Calculated properties

An ordered monolayer of the sulfonic acid C10H5F17O3S (R-SO3H → RSO3* + H*, R = 1H,1H,2H,2H-perfluorodecyl, H* on a surface anion) on bare Cu2O(111) was studied in rev-vdW-DF2 (remark: not checked against measurements; a non-stoichiometric surface may be more stable; a small difference, which magnifies errors; at one density or more, includes a rearrangement of the surface), where its ΔE per added molecule (1.61 → 2.15 molecules/nm², ΔE < 0 favorable) equals -2.9 eV and its ΔE per added molecule (2.15 → 3.23 molecules/nm², ΔE < 0 favorable) equals -3.2 eV. An ordered monolayer of the silanetriol C11H27NO3Si (O-H* + R-Si(OH)3 → O-Si(OH)2R* + H2O, R = 11-aminoundecyl) on α-cristobalite SiO2(101) surface with 4.9 single silanol groups per nm² was studied in BEEF-vdW on rev-vdW-DF2 geometries (remark: not checked against measurements; the silanes aren't cross-linked; a small difference, which magnifies errors), where its ΔE per added molecule (2.45 → 4.90 molecules/nm², ΔE < 0 favorable) equals -0.8 eV. Within optB88-vdW//r2SCAN+rVV10, an inhibitor layer of pyridine (bound by pyridine + H* → C5H6N*) on amorphous TiO2 film surface with an areal OH density of 4.1/nm² (1.46 nm² cell) (remark: r2SCAN+rVV10 missed its lab check on layers' densities and losses; one more molecule would fit; one patch of a glass that a learned potential made) is found to have an incremental reaction energy per molecule from 0.7 to 1.4 molecules per nm² of -1.18 eV and an incremental reaction energy per molecule from 1.4 to 2 molecules per nm² of -0.89 eV. An ordered monolayer of the alkene C14H12 (Si-H* + R-CH=CH2 → Si-CH2CH2R*, R = biphenyl-4-yl) on Si(111), with one H on each top Si atom was studied in BEEF-vdW on rev-vdW-DF2 geometries (remark: not checked against measurements; a small difference, which magnifies errors), where its ΔE per added molecule (3.13 → 3.91 molecules/nm², ΔE < 0 favorable) equals -2.2 eV and its ΔE per added molecule (3.91 → 5.21 molecules/nm², ΔE < 0 favorable) equals 1.5 eV. Within rev-vdW-DF2//r2SCAN+rVV10, an inhibitor layer of acetic acid (bound by AcOH → C2H3O2* + ½ H2) on bare W(110) (1.48 nm² cell) (remark: r2SCAN+rVV10 missed its lab check on layers' densities and losses) is found to have an incremental reaction energy per molecule from 4.7 to 6.1 molecules per nm² of -2.31 eV, an incremental reaction energy per molecule from 6.1 to 6.7 molecules per nm² of -2.08 eV, an incremental reaction energy per molecule from 6.7 to 7.4 molecules per nm² of -0.48 eV and an incremental reaction energy per molecule from 7.4 to 8.1 molecules per nm² of 1.44 eV. An ordered monolayer of the thiol C12H26S (R-SH → RS* + ½ H2, R = dodecyl) on bare (111)-oriented copper surface was studied in rev-vdW-DF2 (remark: not checked against measurements; without the metal adatoms that real thiolates bind; a small difference, which magnifies errors), where its ΔE per added molecule (3.64 → 4.55 molecules/nm², ΔE < 0 favorable) equals -2.0 eV and its ΔE per added molecule (4.55 → 5.21 molecules/nm², ΔE < 0 favorable) equals -2.0 eV. Within r2SCAN+rVV10, an inhibitor layer of isopropanol (bound by iPrOH → C3H7O* + ½ H2) on bare TiN(100) (1.78 nm² cell) (remark: this method missed its lab check on layers' densities and losses; its electronic state is in doubt) is found to have an incremental reaction energy per molecule from 3.4 to 3.9 molecules per nm² of -1.52 eV, an incremental reaction energy per molecule from 3.9 to 4.5 molecules per nm² of -1.52 eV, an incremental reaction energy per molecule from 4.5 to 5 molecules per nm² of -1.32 eV and an incremental reaction energy per molecule from 5 to 5.6 molecules per nm² of -0.01 eV. An ordered monolayer of the silanetriol C12H12O3Si (O-H* + R-Si(OH)3 → O-Si(OH)2R* + H2O, R = biphenyl-4-yl) on hydroxylated α-Al2O3(0001), with 15.3 bridging OH per nm² was studied in optB88-vdW on rev-vdW-DF2 geometries (remark: not checked against measurements; the silanes aren't cross-linked; a small difference, which magnifies errors), where its ΔE per added molecule (3.41 → 5.11 molecules/nm², ΔE < 0 favorable) equals 2.0 eV. Within BEEF-vdW on rev-vdW-DF2 geometries, an ordered monolayer of the thiol C18H38S (R-SH → RS* + H*, R = octadecyl, H* on a surface anion) on clean (-111) surface of monoclinic HfO2 (remark: not checked against measurements; a small difference, which magnifies errors; at one density or more, protons moved, so the layer isn't quite the equation's product) is found to have a ΔE per added molecule (2.29 → 4.58 molecules/nm², ΔE < 0 favorable) of -0.8 eV. An inhibitor layer of (3-aminopropyl)triethoxysilane (bound by APTES → SiC9H22NO3* + ½ H2) on Ru (0001), bare (1.57 nm² cell) was studied in optB88-vdW//r2SCAN+rVV10 (remark: r2SCAN+rVV10 missed its lab check on layers' densities and losses), where its incremental reaction energy per molecule from 0 to 0.6 molecules per nm² equals -2.49 eV, its incremental reaction energy per molecule from 0.6 to 1.3 molecules per nm² equals -1.94 eV and its incremental reaction energy per molecule from 1.3 to 1.9 molecules per nm² equals 0.17 eV. Within optB88-vdW on rev-vdW-DF2 geometries, an ordered monolayer of the amine C6H7N (R-NH2 → RNH2*, R = phenyl) on bare monoclinic WO3(001) (remark: not checked against measurements; a small difference, which magnifies errors) is found to have a ΔE per added molecule (1.84 → 3.69 molecules/nm², ΔE < 0 favorable) of -1.8 eV. Within rev-vdW-DF2//r2SCAN+rVV10, an inhibitor layer of 1,3-dimethylimidazol-2-ylidene (bound by IMe → C5H7N2* + ½ H2) on Mo (110), bare (1.54 nm² cell) (remark: r2SCAN+rVV10 missed its lab check on layers' densities and losses) is found to have an incremental reaction energy per molecule from 0 to 0.7 molecules per nm² of -3.12 eV, an incremental reaction energy per molecule from 0.7 to 1.3 molecules per nm² of -2.86 eV, an incremental reaction energy per molecule from 1.3 to 2 molecules per nm² of -2.42 eV, an incremental reaction energy per molecule from 2 to 2.6 molecules per nm² of -1.83 eV and an incremental reaction energy per molecule from 2.6 to 3.3 molecules per nm² of -0.55 eV.